Calculated properties

amorphous-phase InGaZnO4, Zn atom (neighbours O at 1.95, 1.98 and 2.02 Å; nearest metal Ga at 2.79 Å; 3.61 Å from the defect) at an O vacancy (charge +1; the missing O was bonded to 2 Ga and 1 Zn; nearest metals Ga at 2.3 Å, Zn at 2.7 Å, Ga at 3.2 Å, Ga at 3.3 Å and Zn at 3.5 Å) by r2SCAN (remark: a learned potential made the glass; this form is never the stable one in HSE06) => net s spin on the atom (in its PAW sphere) 0.045 electrons, net p spin on the atom (in its PAW sphere) 0.048 electrons, net d spin on the atom (in its PAW sphere) 0.009 electrons
gas-phase dissociative ionization e⁻ + AlEt2Cl → AlEt2⁺ + Cl + 2 e⁻ by PBE0-D3(BJ)//ωB97X-D3(BJ) (remark: not checked against measurements) => thermochemical threshold energy at 0 K 11.22 eV
slab model of the orthorhombic Pca21 HfO2 (100) surface (free-standing, 2 cation layers), polar axis along c, 2 H2O adsorbed on each surface per 25 Å² cell by LDA on r2SCAN+rVV10 geometries (remark: not checked against measurements) => energy relative to the bulk monoclinic (P21/c) phase and free H2O at 0 K -336.0 meV per cation, energy of the crystal that it was cut from relative to the bulk monoclinic (P21/c) phase 48.6 meV per cation
interstitially incorporated O2 molecule in amorphous indium-gallium oxide (In:Ga molar ratio of 1:2), EF at the CBM, relative to O2 gas by HSE06 (relaxed in HSE06) (remark: a learned potential made the glass; not checked against measurements, and a related check on crystals missed; without dispersion) => standard deviation over sites beside voids of the formation energy (charge 0) 0.34 eV, standard deviation over sites beside voids of the formation energy (charge -1) 0.23 eV, standard deviation over sites beside voids of the formation energy (charge -2) 0.31 eV
amorphous Al2O3 with 7.2 OH per nm², methoxytrimethylsilane adsorbed, 1.11 nm² cell, gas at 10 Pa by transition-state theory on optB88-vdW//r2SCAN+rVV10 (remark: not checked against measurements; one patch of a glass that a learned potential made; the slab has a lower form) => log10 of the equilibrium fractional coverage by the intact molecule, ignoring reactions (250 °C) -3.7
indium gallium oxide (amorphous, 3 In per 1 Ga), In atom (bonded to 5 O; 2.45 Å from the defect) at interstitial H (charge -1; as a hydroxyl; nearest metals In at 2.4 Å, In at 2.5 Å, In at 2.6 Å, Ga at 2.9 Å and In at 2.9 Å) by r2SCAN (remark: such values missed their lab check, which had only other elements; a learned potential made the glass; it may ionize in a larger cell; metals trap two of the electrons, and in HSE06 such forms are almost never as stable as charge +1) => quadrupole coupling C_Q of ¹¹⁵In -221 MHz, field-gradient asymmetry η 0.84
splitting of chemisorbed CHNH2 into adsorbed CNH2 and a hydrogen adatom on Al-terminated RuAl(100) by r2SCAN+rVV10//rev-vdW-DF2 (remark: not checked against measurements) => reaction energy (each species adsorbed separately) 0.83 eV
V_O in amorphous In-Zn-O (In:Zn = 5:1 at. ratio), 174-atom model no. 5 by r2SCAN (remark: a learned potential made the glass; not checked against measurements) => mean energy over all O sites, relative to the most stable form found (charge +2, each only locally relaxed) 1.12 eV, standard deviation of the energy over all O sites (charge +2, each only locally relaxed) 0.55 eV
bcc Mo Σ9 (114)[1-10] symmetrical tilt grain boundary containing Ni, substitutional at Mo site, 4.75 solute atoms/nm² by r2SCAN => shortest Ni-Mo distance 2.42 Å, Bader charge of the Ni solute -0.73 e, expansion normal to the boundary, relative to the clean one -0.32 Å
the gas-phase dissociation Y(OMe) → Y + OCH3 by B2GP-PLYP-D3(BJ)//ωB97X-D3(BJ) (remark: not checked against measurements; an atom's spin-orbit lowering may be too small) => bond dissociation energy at 0 K 5.27 eV
gas-phase dissociative ionization e⁻ + PH2(vinyl) → PH2⁺ + C2H3 + 2 e⁻ by B2GP-PLYP-D3(BJ)//ωB97X-D3(BJ) (remark: not checked against measurements) => thermochemical threshold energy at 0 K 13.19 eV
C2H4_ad → CH2CH_ad + H_ad on TiSi2(021) (C49 phase, Si termination, axes b > c > a) by rev-vdW-DF2 => C-H distance in the transition state (breaking bond) 1.60 Å, magnitude of the transition state's imaginary frequency (rigid slab) 966 cm-1, net Bader charge on the adsorbate in the transition state -1.66 e, zero-point correction to the forward barrier -0.18 eV